BaSrMo₂O₆ (space group No. 139) by DFT-r2SCAN → average on-site plus induced spin moment μs per Mo 1.47 μ_B
Mg₂Al (space group No. 12) by DFT-r2SCAN → density of states at the Fermi energy 0.39 per eV per atom
Cs₂NaLuI₆ (space group No. 225) by DFT-HSE06 → calculated bandgap 4.41 eV
tetragonal SnF₂ by DFT-r2SCAN → conduction-band density-of-states effective mass 1.4 m_e, effective density of states in the conduction band at 300 K 4.2e+19 cm^-3, CB1–CB2 separation 0.00 eV, hole mass 1.5 m_e, hole DOS effective mass 1.5 m_e, valence-band effective DOS at 300 K 4.6e+19 cm^-3